Calculated properties

Formula & Symmetry & Theory & Energy separation between the two highest valence bands [eV] \\
\hline
CaNbO$_4$ & P$\bar{1}$ & r2SCAN & 0.45 \\
Ba$_2$SrWO$_6$ & C2/m & r2SCAN & 0.13 \\
Ba$_3$MgNb$_2$O$_9$ & P$\bar{3}$m1 & r2SCAN & 0.00 \\
Ca$_4$TcN$_5$ & I4 & r2SCAN & 0.00 \\